DFT results

hydroxylated m-HfO2(001) surface at a bridging OH coverage of 7.6 nm⁻², band of the antisymmetric Hf-O stretch of O bonded to two Hf and Mo (mixed with the skeletal bend at Mo bonded to Cl and five O; skeletal bend at Hf bonded to seven O; one mode per cell) at the reacting site after the step O-H* + MoO2Cl2 → O-MoO2Cl* + HCl, 1.1 nm² surface cell by rev-vdW-DF2 (remark: such values missed their lab check in r2SCAN+rVV10; the product may have lower forms; less sure, as it couples to atoms that were held) → vibrational frequency in the harmonic approximation 641 cm⁻¹
α-cristobalite SiO2(101) with 4.9 single silanols per nm², band of the Si-O stretch of O bonded to Si and Y (the higher in wavenumber of 2 such; one mode per cell) at the reacting site before the step Y-O-H* + HfCl4 → Y-O-HfCl3* + HCl (earlier: YCp3 binds at O-H and loses Cp as CpH, then H2O replaces the grafted group's Cp with OH, releasing CpH (twice)), 1.6 nm² cell by r²SCAN+rVV10 (remark: such values missed their lab check in r2SCAN+rVV10; one OH had gained or lost an atom beforehand, which the equation doesn't show; noisy force constants) → vibrational frequency in the harmonic approximation 1090 cm⁻¹, harmonic frequency of the deuterated isotopologue (D replacing H) 1087 cm⁻¹
Si(001)-2×1 with the top layer replaced by Ge, clean elsewhere, band of the symmetric Ge-Si stretch of SiH2 bonded to two Ge (one mode per cell) at the reacting site before the step SiH2* → SiH* + H* (bridging neighbouring atoms of two dimers in one row (Ge and Ge)), 2.4 nm² surface cell by r²SCAN+rVV10 (remark: less sure, as it couples to atoms that were held) → vibrational frequency in the harmonic approximation 316 cm⁻¹, harmonic frequency of the deuterated isotopologue (D replacing H) 307 cm⁻¹
clean (111) surface of iridium, band of the symmetric C-H stretch of CH3 bonded to Al and Ir (one mode per cell) at the reacting site before the step Cl* + AlMe2* → AlMe2Cl (earlier: AlMe2Cl monomer dissociates at its bond to Cl), 1.0 nm² surface cell by rev-vdW-DF2 (remark: such values missed their lab check in r2SCAN+rVV10) → vibrational frequency in the harmonic approximation 2866 cm⁻¹
clean (110) surface of molybdenum, band of the Mo-O stretch of O bonded to C and three Mo (the higher in wavenumber of 2 such; one mode per cell) at the reacting site before the step OMe* + H* → MeOH (earlier: MeOH dissociates at a bond to H), 1.1 nm² surface cell by r²SCAN+rVV10 (remark: such values missed their lab check in r2SCAN+rVV10) → vibrational frequency in the harmonic approximation 387 cm⁻¹, harmonic frequency of the deuterated isotopologue (D replacing H) 374 cm⁻¹
amorphous InGaZnO4 with 6.9 OH per nm², band of the bend of OH bonded to Ga (mixed with the bend of OH bonded to two Zn; the higher in wavenumber of 2 such; one mode per cell) at the reacting site after the step O-HfCl3* + H2O → O-HfCl2(OH)* + HCl (earlier: HfCl4 binds at O-H and loses Cl as HCl), 1.2 nm² cell by rev-vdW-DF2 (remark: such values missed their lab check in r2SCAN+rVV10; one small patch, and a learned potential made the glass; other bonds also changed, which the equation doesn't show; the product may have lower forms) → vibrational frequency in the harmonic approximation 986 cm⁻¹
w-aluminium nitride, B-Ca pair (B_Al–Ca_Al), charge 0, Cs symmetry, local vibrational mode: the 2nd highest of 2 by RPBE at r²SCAN's lattice (remark: may lie within the host's longitudinal optical band) → vibrational frequency in the harmonic approximation 939 cm⁻¹
β-Si3N4(0001) with 6.0 NH2 and 6.0 NH per nm², band of the scissor of NH2 bonded to Si (3 modes per cell) at the reacting site before the step N-H* + RuCp2 → N-Ru(C5H5)* + CpH, 1.5 nm² cell by rev-vdW-DF2 (remark: such values missed their lab check in r2SCAN+rVV10) → harmonic band position averaged over modes with intensities as weights 1480 cm⁻¹